a-SnO2-Ga2O3-Al2O3-In2O3 (molar ratio 81:8.3:5.4:5.4) was studied in r2SCAN+rVV10 (remark: a learned potential made the glass), where its mass density equals 6.20 g/cm3.
Within HSE06 hybrid DFT, Se on Si's site in amorphous Hf2Si2O5N2 (remark: this method failed its lab check in oxides; a learned potential made the glass; the carrier often lies away from the defect) is found to have a site-to-site standard deviation of the ε(+2/+1) transition level relative to the valence band maximum of 0.53 eV, a site-to-site standard deviation of the ε(+1/0) transition level relative to the valence band maximum of 0.19 eV and a site-to-site standard deviation of the ε(+2/0) transition level relative to the valence band maximum of 0.28 eV.
a-Zr0.53Ba0.47O0.93N0.4 was studied in r2SCAN+rVV10 (remark: a learned potential made the glass; this method failed its lab check; its conductivities tend to be low), where its AF thermal conductivity at 600 K equals 0.663 W/m·K.
a-B39Si61 (ρ = 2.450 g/cm³) was studied in r2SCAN+rVV10 (remark: a learned potential made the glass; this method failed its lab check; its conductivities tend to be low), where its AF thermal conductivity at 600 K equals 0.827 W/m·K.
Within r2SCAN+rVV10, a-SiO2-B2O3-P2O5 (molar ratio 72.6:15.9:11.5) (remark: a learned potential made the glass) is found to have a Cahill-Watson-Pohl minimum thermal conductivity at T = 300 K of 0.94 W/m·K, a high-temperature amorphous limit of thermal conductivity (Cahill–Pohl) of 1.1 W/m·K, a compressional wave velocity of 5.03 km s⁻¹ and a transverse sound velocity v_t of 3.06 km s⁻¹.
amorphous Si61La39 oxide was studied in r2SCAN+rVV10 (remark: a learned potential made the glass), where its average La Born effective charge Z* equals 4.01 e, its average O Born effective charge Z* equals -1.96 e and its average Si Born effective charge Z* equals 3.24 e.
Within r2SCAN meta-GGA, Fe79B14Co7 metallic glass (remark: a learned potential made the glass; some cells are partly ordered) is found to have a harmonic lattice specific heat C_V at 100 K of 0.236 J/g·K, a harmonic lattice specific heat C_V at 150 K of 0.332 J/g·K, a harmonic lattice specific heat C_V at 200 K of 0.388 J/g·K, a harmonic lattice specific heat C_V at 250 K of 0.421 J/g·K, a harmonic lattice specific heat C_V at 300 K of 0.442 J/g·K and a harmonic lattice specific heat C_V at 400 K of 0.467 J/g·K.
amorphous Zn73In13Hf9Sn5 oxide was studied in r2SCAN meta-GGA (remark: a learned potential made the glass), where its static dielectric constant equals 15.361.
Ti45Ni32Ta23 metallic glass was studied in r2SCAN meta-GGA (remark: a learned potential made the glass), where its mass density equals 8.970 g/cm3, its CN_avg equals 12.523, its average nearest-neighbor bond length equals 2.795 Å and its energy of formation from the elements equals -0.121 eV/atom.
Within r2SCAN+rVV10, a-Sb43Te35Ge22 (remark: a learned potential made the glass) is found to have a mass density of 5.83 g/cm3.
Within HSE06 hybrid DFT, Ti_Zr in a-Al18.18O63.64Zr18.18 (mean over sites) (remark: this method failed its lab check; a learned potential made the glass; only 3 of 6 sites gave a value) is found to have a U_eff (q = -1) of 1.63 eV.
amorphous Ta84Si16 oxide was studied in r2SCAN+rVV10 (remark: a learned potential made the glass), where its mass density equals 6.430 g/cm3, its Young's modulus (Y) equals 79.120 GPa, its average cation coordination equals 5.198, its average nearest-neighbor bond length equals 1.900 Å and its energy of formation from the elements equals -3.004 eV/atom.
amorphous Si50Ti25Zr25 oxide was studied in r2SCAN+rVV10 (remark: a learned potential made the glass), where its average O Born effective charge Z* equals -2.04 e, its average Si Born effective charge Z* equals 3.64 e, its average Ti Born effective charge Z* equals 4.26 e and its average Zr Born effective charge Z* equals 4.84 e.
Within r2SCAN+rVV10, a-Hf0.7Sc0.3O0.74N0.74 (remark: a learned potential made the glass; this method failed its lab check; its conductivities tend to be low) is found to have a thermal conductivity at 300 K from Allen-Feldman theory of 0.798 W/m·K and a thermal diffusivity α at 300 K of 0.329 mm²/s.
Within r2SCAN meta-GGA, Mo50Si32Ta18 metallic glass (remark: a learned potential made the glass; this method failed its lab check) is found to have a κ_tot at 100 K of 1.82 W/m·K, a κ_tot at 150 K of 2.58 W/m·K, a κ_tot at 200 K of 3.30 W/m·K, a κ_tot at 250 K of 4.01 W/m·K, a κ_tot at 400 K of 6.15 W/m·K and a κ_tot at 500 K of 7.63 W/m·K.
a-Si0.69Al0.31O0.98N0.58 was studied in a learned potential, where its mass density equals 2.742 g/cm3, its atom density equals 81.971 atoms/nm³ and its mean coordination of the cations equals 4.076.
Within r2SCAN meta-GGA, Co65P19Ta16 metallic glass (remark: a learned potential made the glass) is found to have a harmonic lattice specific heat C_V at 500 K of 0.328 J/g·K and a harmonic lattice specific heat C_V at 600 K of 0.332 J/g·K.
Within r2SCAN+rVV10, an amorphous solid of 25.8% H, 43.4% N, 30.8% Si by atoms, at 2.3 g/cm³ (remark: a learned potential made the glass) is found to have an electronic dielectric constant of 3.55 and a static dielectric constant of 6.42.
amorphous Hf91Lu9 oxide was studied in r2SCAN+rVV10 (remark: a learned potential made the glass), where its mass density equals 9.497 g/cm3, its Young's modulus (Y) equals 150.488 GPa, its average cation coordination equals 6.436, its average nearest-neighbor bond length equals 2.120 Å and its energy of formation from the elements equals -3.739 eV/atom.
Within r2SCAN+rVV10, amorphous Zn56Si24In12Ga8 oxide (remark: a learned potential made the glass) is found to have a harmonic lattice specific heat C_V at 100 K of 0.230 J/g·K, a harmonic lattice specific heat C_V at 150 K of 0.329 J/g·K, a harmonic lattice specific heat C_V at 200 K of 0.405 J/g·K, a harmonic lattice specific heat C_V at 250 K of 0.464 J/g·K, a harmonic lattice specific heat C_V at 300 K of 0.508 J/g·K and a harmonic lattice specific heat C_V at 400 K of 0.569 J/g·K.
Within r2SCAN with HSE06's shift, a-B2O3-CaO-Al2O3 (molar ratio 59:29.1:12) (remark: a learned potential made the glass) is found to have a calculated Tauc gap of 7.127 eV and an index of refraction at 633 nm of 1.571.
Within r2SCAN+rVV10, a-C41Si59 (ρ = 2.348 g/cm³) (remark: a learned potential made the glass; this method failed its lab check; its conductivities tend to be low) is found to have a thermal conductivity at 300 K from Allen-Feldman theory of 0.857 W/m·K and a thermal diffusivity α at 300 K of 0.481 mm²/s.
Within r2SCAN+rVV10, a-B53N26Si21 (ρ = 2.115 g/cm³) (remark: a learned potential made the glass) is found to have a P of -2.9 GPa.
Ni_Si in a-N18.18O45.45Si36.36 (mean over sites) was studied in HSE06 hybrid DFT (remark: this method failed its lab check in oxides; a learned potential made the glass; HSE06 spreads holes too much in silica), where its (−/0) acceptor level above the valence band equals 1.01 eV, its (−/0) acceptor level below the conduction band equals 4.44 eV, its (2−/−) double acceptor level above the valence band equals 2.78 eV and its (2−/−) double acceptor level below the conduction band equals 2.67 eV.